WC gives Sn<sub>Si</sub> (9-fold site) in BaRh<sub>6</sub>Si<sub>4</sub> (P-6m2, no. 187) (25% Sn-doped) an electronic DOS in a window of about ±0.4 eV centered on the Fermi energy of 0.405 states/eV per atom.

r2SCAN+SOC gives Bi substituting for Si (next to 4 C) in Si2C (I-4m2) (1 in 20) an electronic DOS in a window of about ±0.4 eV centered on the Fermi energy of 0.183 states/eV per atom.

HSEsol+SOC predicts that V substituting for Mo (11-fold site) in Mo3Al8 (C2/m) (1 in 9) has an electronic DOS in a window of about ±0.4 eV centered on the Fermi energy of 0.161 states/eV per atom.

rev-vdW-DF2 predicts that v<sub>Al</sub><sup>0</sup> (site 1 of 3) in Ti<sub>2</sub>PdAl<sub>8</sub> (P4/mmm, no. 123) (periodic cell with 44 atoms) has an electronic DOS in a window of about ±0.4 eV centered on the Fermi energy of 0.480 states/eV per atom.

optPBE-vdW predicts that MnRh<sub>2</sub>Ga (Fm-3m, no. 225) has an electronic DOS in a window of about ±0.4 eV centered on the Fermi energy of 0.620 states/eV per atom, an electron spin polarization in an energy window around E<sub>F</sub> of 75.03 % and a highest spin moment of any atom of 3.403 μ_B.

PBEsol predicts that v<sub>Cu</sub><sup>0</sup> (next to 4 Cu, 4 Mg and 4 Pd) in Mg<sub>2</sub>Pd<sub>3</sub>Cu<sub>3</sub> (Pmmm, no. 47) (periodic cell with 32 atoms) has an electronic DOS in a window of about ±0.4 eV centered on the Fermi energy of 0.282 states/eV per atom.

PBEsol predicts that Y4AlS6 (C2) has an electronic DOS in a window of about ±0.4 eV centered on the Fermi energy of 0.402 states/eV per atom and a mixing energy relative to Al<sub>5</sub>S<sub>6</sub> and Y<sub>5</sub>S<sub>6</sub> in the C2/m structure of 66.85 meV/atom.

r2SCAN predicts that a neutral Co-on-Ti antisite in TiCo2Cu (P4/mmm) (32-atom cell) (remark: doubtful) has an electronic DOS in a window of about ±0.4 eV centered on the Fermi energy of 0.559 states/eV per atom, an electron spin polarization in an energy window around E<sub>F</sub> of -54.05 %, a total magnetic moment per cell of 12.4 μ_B and a highest spin moment of any atom of 2.145 μ_B.

r2SCAN gives Ge<sub>Fe</sub> in Heusler Co<sub>2</sub>FeSi (1 of 8 replaced) an electronic DOS in a window of about ±0.4 eV centered on the Fermi energy of 0.322 states/eV per atom, an electron spin polarization in an energy window around E<sub>F</sub> of -13.24 %, a total magnetic moment per cell of 43.94 μ_B and a highest spin moment of any atom of 3.141 μ_B.

PBEsol gives a neutral Sn interstitial in GeSi6C6Sn (Cm) (28-atom cell) an electronic DOS in a window of about ±0.4 eV centered on the Fermi energy of 0.164 states/eV per atom.

r2SCAN gives Pt<sub>5</sub>AgZn<sub>6</sub> (Cmmm, no. 65) an electronic DOS in a window of about ±0.4 eV centered on the Fermi energy of 0.219 states/eV per atom.

SOGGA11 predicts that Ti<sub>6</sub>CoIn<sub>2</sub> (P-62m, no. 189) has an electronic DOS in a window of about ±0.4 eV centered on the Fermi energy of 1.366 states/eV per atom.